## trigonal Mn2SeTe in P3m1, trigonal
DFT (LDA) results
remark: not the ground state; without LO-TO splitting
maximum zone-center phonon frequency (no LO-TO splitting): 229 cm⁻¹

## monoclinic Cu4Fe2SeS3 in Cm, monoclinic
r2SCAN+rVV10 results
volume: 13 Å³ per atom

## rhombohedral Sc2SeTe2 in R-3m, rhombohedral
HISS+SOC results
computed VBM–CBM gap: 0.9 eV

## monoclinic Zn6AuCuIr4 in C2/m, monoclinic, ordered, space group C2/m
DFT (PBEsol) results
remark: doubtful
mean density of states in a window of roughly ±0.4 eV centred on E_F: 0.259 states/eV per atom

## monoclinic CdCu2GeS3Te in Cm, monoclinic
DFT (r2SCAN) results
formation enthalpy: -0.4 eV/atom

## La2YAg3O6 in C2/m
DFT (PBEsol) results
formation enthalpy: -2.3 eV/atom

## triclinic Ba2Se3 in P-1, triclinic
PET-OMAD-S (machine-learned potential) results
bulk modulus K: 36 GPa

## tetragonal NiPt2Co3Pd2 in I-4m2, tetragonal, -0.75% biaxial strain parallel to (100)
PET-OMat-S (machine-learned potential) results
E_strained − E_unstrained: 1.074 meV atom⁻¹
avg. in-plane stress (+ = tension): -1.773 GPa

## tetragonal AgDyLa2 in I4/mmm, tetragonal
DFT (PBEsol) results
volume: 29 Å³ per atom

## tetragonal PbAu4 in I4/m, tetragonal
DFT (r2SCAN) results
mass density: 16.45 g/cm^3
average nearest-neighbor distance ⟨d_NN⟩: 2.851 Å
unit-cell parameter a: 7.726 Å
unit-cell parameter c: 3.365 Å
mean distance between the lead site and the 12 closest atoms: 3.223 Å

## trigonal zirconium dioxide (ZrO2) in P3_121, trigonal, constrained to the TiO2 lattice
AM05+U results
hole effective mass (harmonic mean over directions): 3.034 m₀

## stannite Cu2ZnGeSe4 in I-42m
PET-OMat-S (machine-learned potential) results
formation enthalpy: -0.4 eV/atom

## monoclinic Zn3Ag7 in C2/m, monoclinic, -3% biaxial strain parallel to (001)
hybrid DFT (HSE06) results
volume: 17 Å³ per atom

## Zr2InN in P63/mmc
DFT (r2SCAN) results
mean density of states in a window of roughly ±0.2 eV centred on E_F: 0.406 states/eV per atom

## orthorhombic Ag2BaSiS3Se in Cmm2, orthorhombic
WC results
hole effective mass (harmonic mean over directions): 0.424 m₀

## tetragonal Ag2Cs3I in P4/mmm, tetragonal
PBEsol+D3 results
computed VBM–CBM gap: 0.3 eV

## Cd5SeTe4 in I-4m2
hybrid DFT (HSE06) results
formation enthalpy: -0.6 eV/atom

## cubic ZnCa2Ge in Fm-3m, cubic, constrained to the Ca2ZnSn lattice
PET-OMat-S (machine-learned potential) results
bulk modulus K: 26 GPa

## tetragonal TlScAg2S4 in I-4, tetragonal
DFT (r2SCAN) results
average electron effective mass: 0.37 m₀

## hexagonal ZnSnS2 in P6_3mc, hexagonal
r2SCAN+rVV10 results
mass density: 4.187 g/cm^3
average nearest-neighbor distance ⟨d_NN⟩: 2.420 Å
unit-cell parameter a: 3.821 Å
unit-cell parameter c: 15.57 Å
mean distance between the sulfur site and the 3 closest atoms: 2.420 Å

## tetragonal Ti4O5 in I4/m, tetragonal, +3% uniaxial deformation along [001], cell otherwise fixed
hybrid DFT (HSE06) results
computed VBM–CBM gap: 0.0 eV

## tetragonal PtCo4Mn3 in P-4m2, tetragonal
SevenNet-0 (machine-learned potential) results
remark: without LO-TO splitting
maximum zone-center phonon frequency (no LO-TO splitting): 228 cm⁻¹

## orthorhombic MoPtO4 in P2_12_12, orthorhombic
DFT (PBEsol) results
volume: 11 Å³ per atom

## rhombohedral TiZr3S8 in R-3m, rhombohedral, at 1 gigapascals
HSE06+D3(BJ) results
computed VBM–CBM gap: 1.1 eV